First-principles data

## amorphous 1:1:2 indium-gallium-zinc oxide, In atom (bonded to 5 O; 2.60 Å from the defect) at two interstitial H from a split H2 (charge 0; as one H on metal and a hydroxyl; the metals nearest to either H are Zn at 1.6 Å, Zn at 2.5 Å, In at 2.6 Å, In at 2.6 Å and In at 2.8 Å)
HSE06 on r²SCAN geometries results
remark: such values missed their lab check, which had only other elements; a learned potential made the glass
nuclear quadrupole interaction constant C_Q(¹¹⁵In): -131 MHz

## O3 adsorbed on Rh(100)
detailed balance with unit sticking on rev-vdW-DF2 results
remark: this method missed its lab check on binding energies; a stray imaginary mode, so a lower structure may lie near; some starts fell apart, so it may be short-lived
log10 k_des(200 °C) in s⁻¹: -16.4
log10 k_des(300 °C) in s⁻¹: -10.8
log10 k_des(400 °C) in s⁻¹: -6.9

## amorphous HfO2 on amorphous In3GaZn2O8, O atom (bonded to 1 Zn at 1.99 Å and 3 In at 2.10 to 2.27 Å; 0.2 Å from the defect's centre; 4.1 Å into the amorphous In3GaZn2O8 from the interface) at an O vacancy (charge +2; 4.0 Å into the amorphous In3GaZn2O8 from the interface) in a stack
PBEsol ΔSCF on HSE06 geometries results
remark: atoms' shifts narrowly missed their lab check; one small model of the interface; atoms move off their sites; the defect has rebonded away from its first site
O 1s BE shift (reference: mean peak position inside the amorphous In3GaZn2O8, defect absent): 0.67 eV
oxygen 1s chemical shift excluding final-state screening, referred to the average photoemission line inside the amorphous In3GaZn2O8 film without the defect: 0.88 eV
final-state term in ΔE_B(O 1s), taking the interior mean of the defect-free amorphous In3GaZn2O8 as zero: -0.21 eV

## zinc-blende InP, interstitial hydrogen atom, charge 0, spin 1/2, about C3v symmetry, nucleus: P with 4 In at 2.55 to 2.56 Å, 6.49 Å from the atom with the most spin, mean of 3 alike
r²SCAN on HSE06 geometries results
remark: this charge is never the stable one; the isotropic part lacks core polarization
³¹P isotropic hyperfine interaction a_iso: 46.8 MHz
³¹P anisotropic hyperfine coupling constant b (A∥ = a + 2b): 5.12 MHz